We ran DFT (r2SCAN) on SrSc2S4 (No. 10) and found that its bulk modulus is 57 GPa.
When TiRhAs (Pnma) is calculated with DFT (r2SCAN), the mean absorption of a small sphere in water from 400 to 700 nm is 12.5 μm² per μm³.
We ran r2SCAN+rVV10 on MgPd2In2 (No. 164) and found that its density is 8.13 g/cm³, its energy above competing phases is -15 meV/atom, its cohesive energy is 3.81 eV/atom and its states at Fermi level is 0.32 per eV per atom.
When AsPSe3 (No. 160) is calculated with r2SCAN+rVV10 with independent particles and HSE06's gap, the electronic permittivity by independent particles is 33.72, the spread of the onset of absorption between polarisations is 0.02 eV and the absorption coefficient at 589 nm is 66.04 per μm.
Experiment gives PbZrO3 (Pbam) a density of 8.3 g/cm³. We ran DFT (LDA) on rhombohedral PbZrO3 (No. 160) and found that its density is 8.13 g/cm³.
When ordered PtCd0.5Zn0.5 (No. 123) is calculated with DFT (r2SCAN), the density is 15.17 g/cm³, the energy above competing phases is -6 meV/atom, the cohesive energy is 4.00 eV/atom and the states at Fermi level is 0.23 per eV per atom.
When ErGa (Cmcm) is calculated with DFT (r2SCAN), the formation energy is -0.74 eV per atom.
When AlSi6P (No. 160) is calculated with DFT (r2SCAN), the formation energy is -0.01 eV per atom.
We ran DFT (r2SCAN) on LiHoCu2Cl6 (No. 31) and found that its largest coupling of a longitudinal thickness vibration is 1.0 %, its largest longitudinal piezoelectric strain coefficient is 6.7 pC/N, its largest longitudinal piezoelectric stress coefficient is 0.17 C/m², its largest transverse coefficient e31,f of a clamped film is 0.20 C/m², its largest longitudinal piezoelectric voltage coefficient is 122.7 mV m/N and its largest harvesting figure e31,f²/ε is 0.8 GPa.
We ran DFT (r2SCAN) on K2Pd2In (No. 11) and found that its formation energy is -0.29 eV per atom.
Experiment gives AlPO4 (berlinite, P3121) a refractive index of 1.524 (mean of ordinary and extraordinary indices, wavelength not clearly stated). When α-cristobalite AlPO4 is calculated with r2SCAN, of the electrons alone, at long wavelengths, the refractive index is 1.466 and the birefringence is 0.003.
When TaNbSe2Cl2 (No. 156) is calculated with hybrid DFT (HSE06), the calculated band gap is 1.45 eV.